Calculated properties

PET-OMat-S (machine-learned potential) predicts that monoclinic La3Ru2Al3 (C2/m) (remark: without LO-TO splitting) has a highest phonon wavenumber at q = 0 (without LO–TO splitting) of 329 cm^-1.
SevenNet-0 (machine-learned potential) predicts that tetragonal BaZn3Si (P4/nmm) (remark: doubtful: it relaxed to a cell whose proportions differ from the given one's by over 8%; without LO-TO splitting) has a highest phonon wavenumber at q = 0 (without LO–TO splitting) of 203 cm^-1.
MACE-MPA-0 (machine-learned potential) gives trigonal LaIrSbO6 (P312) (remark: without LO-TO splitting) a highest phonon wavenumber at q = 0 (without LO–TO splitting) of 626 cm^-1.
MACE-MPA-0 (machine-learned potential) gives orthorhombic Ti2NbCoSi4 (Pmmm) (remark: doubtful: it relaxed to a cell whose proportions differ from the given one's by over 8%; without LO-TO splitting) a highest phonon wavenumber at q = 0 (without LO–TO splitting) of 416 cm^-1.